DFT results

Within r2SCAN+rVV10, the point defect Pd_Fe⁰ in Pd3PtFe4 (Cmmm) (32-atom host supercell) is found to have a density of states within about 0.4 eV of the Fermi level of 0.629 states/eV per atom, a spin polarisation near the Fermi level of -59.52 %, a net spin moment of the cell of 53.77 μB and a largest spin moment on one atom of 3.354 μB.

Within SG4, the point defect Va_Ca⁰ in LaCaSe2 (I41/amd) (32-atom host supercell) is found to have a density of states within about 0.4 eV of the Fermi level of 0.387 states/eV per atom.

Within r2SCAN+rVV10, the point defect Au_Ir in IrCaP (P213) (1 of 8 replaced) is found to have a density of states within about 0.4 eV of the Fermi level of 0.285 states/eV per atom.

The point defect Sb_Pt in 1T-platinum(IV) selenide (1 of 9 replaced) was studied in r2SCAN+D3(BJ), where its density of states within about 0.4 eV of the Fermi level equals 0.253 states/eV per atom.

RuTiHf2 (P4/mmm) was studied in BEEF-vdW, where its density of states within about 0.4 eV of the Fermi level equals 1.173 states/eV per atom.

Within r2SCAN+rVV10, the point defect Mo_Nb (site 1 of 5) in Nb10Ti (C2/m) (1 of 30 replaced) is found to have a density of states within about 0.4 eV of the Fermi level of 1.350 states/eV per atom.

The point defect C_N (site 7 of 8) in NbZrHf6N8 (P3m1) (dopant: C, 12.5%) was studied in vdW-DF-C09, where its density of states within about 0.4 eV of the Fermi level equals 0.258 states/eV per atom.

Pt3PdNi4 (P4mm) was studied in DFT-LDA, where its density of states within about 0.4 eV of the Fermi level equals 1.532 states/eV per atom, its spin polarisation near the Fermi level equals -35.88 % and its largest spin moment on one atom equals 0.754 μB.

Within DFT (PBEsol), In8FeLa2 (P4/mmm) (remark: not the ground state) is found to have a density of states within about 0.4 eV of the Fermi level of 0.627 states/eV per atom, a spin polarisation near the Fermi level of -31.37 % and a largest spin moment on one atom of 1.679 μB.

Al2NiTi (P4/mmm) was studied in r2SCAN meta-GGA, where its density of states within about 0.4 eV of the Fermi level equals 0.516 states/eV per atom.

The point defect Mo_W⁰ in MoWCr2C4 (Pmm2) (32-atom host supercell) was studied in SG4, where its density of states within about 0.4 eV of the Fermi level equals 0.303 states/eV per atom.

Nb3Ta2CN4 (P-6m2) was studied in DFT-LDA, where its density of states within about 0.4 eV of the Fermi level equals 0.321 states/eV per atom.

AlIn3Sb4 (P-1) was studied in r2SCAN meta-GGA, where its density of states within about 0.4 eV of the Fermi level equals 0.535 states/eV per atom.

Within r2SCAN+SOC, the point defect Cd_Al in vanadium aluminium carbide MAX phase (P63/mmc) (1 of 8 replaced) is found to have a density of states within about 0.4 eV of the Fermi level of 0.554 states/eV per atom.

The point defect Ta_Mo (site 2 of 3) in PtMo2W (Amm2) (1 of 16 replaced) was studied in HSE06 hybrid DFT, where its density of states within about 0.4 eV of the Fermi level equals 0.610 states/eV per atom.

The point defect H_i⁰ in InMgCa (I4/mmm) (30-atom host supercell) was studied in HSE06 hybrid DFT, where its density of states within about 0.4 eV of the Fermi level equals 0.515 states/eV per atom.

The point defect Hf_Sb⁰ (next to 3 Hf and 3 Zr) in Zr3HfSb2P2 (P3m1) (32-atom host supercell) was studied in rev-vdW-DF2, where its density of states within about 0.4 eV of the Fermi level equals 0.480 states/eV per atom.

The point defect Va_Pt⁰ in InPt2ScSr (I-4m2) (25-atom host supercell) was studied in r2SCAN meta-GGA, where its density of states within about 0.4 eV of the Fermi level equals 0.642 states/eV per atom.

SnCu2SeTe2 (Cmc21) was studied in r2SCAN meta-GGA, where its density of states within about 0.4 eV of the Fermi level equals 0.248 states/eV per atom.

The point defect Sc_Ga⁰ in GaAgSc2 (Fm-3m) (32-atom host supercell) was studied in N12, where its density of states within about 0.4 eV of the Fermi level equals 1.096 states/eV per atom.

Within optPBE-vdW, NbTi2CN2 (I4mm) is found to have a density of states within about 0.4 eV of the Fermi level of 0.360 states/eV per atom.

The point defect Re_W (site 1 of 2) in W4TaSi10 (I4/mmm) (dopant: Re, 12.5%) was studied in HSE06 hybrid DFT, where its density of states within about 0.4 eV of the Fermi level equals 0.117 states/eV per atom.

The point defect O_i⁰ in RbO8 (P4/mmm) (36-atom host supercell) was studied in SOGGA, where its density of states within about 0.4 eV of the Fermi level equals 0.605 states/eV per atom.

Within DFT-LDA, Al5CuZr2 (Pbam) is found to have a density of states within about 0.4 eV of the Fermi level of 0.273 states/eV per atom.

Within r2SCAN meta-GGA, the point defect Nb_Au in A15 AuTa3 (dopant: Nb, 6.25%) is found to have a density of states within about 0.4 eV of the Fermi level of 1.004 states/eV per atom.

Within DFT (PBEsol), Fe2Zr (I41/amd) (biaxially strained by -1.5% in the (001) plane) is found to have a density of states within about 0.4 eV of the Fermi level of 0.989 states/eV per atom, a spin polarisation near the Fermi level of -17.60 % and a largest spin moment on one atom of 1.676 μB. As measured, unstrained Fe2Zr (MgCu2 type, Fd-3m) has an ordered moment of 1.56 μB (for Fe).

The point defect Va_Rh⁰ in Ga5RhSc (P4/mmm) (28-atom host supercell) was studied in DFT-LDA, where its density of states within about 0.4 eV of the Fermi level equals 0.355 states/eV per atom.

Within r2SCAN+SOC, Pt substituting for Ru in Sc4RuAg (P4/mmm) (1 in 4) is found to have a density of states within about 0.4 eV of the Fermi level of 1.168 states/eV per atom.

The point defect Ga_Rh in RhSrPF (P4/nmm) (1 of 8 replaced) was studied in r2SCAN meta-GGA, where its density of states within about 0.4 eV of the Fermi level equals 0.338 states/eV per atom.

Within r2SCAN+D3(BJ), the point defect Va_Mo⁰ in MoNbS2Se2 (P-6m2) (24-atom host supercell) is found to have a density of states within about 0.4 eV of the Fermi level of 0.661 states/eV per atom.

A neutral Au-on-Ge antisite in La2AuGe (P21/m) (32-atom cell) was studied in HSE06 hybrid DFT, where its density of states within about 0.4 eV of the Fermi level equals 0.761 states/eV per atom.

Within vdW-DF3-opt2, the point defect Cd_Ge in Hf2Ge (I4/mcm) (1 of 8 replaced) is found to have a density of states within about 0.4 eV of the Fermi level of 0.593 states/eV per atom.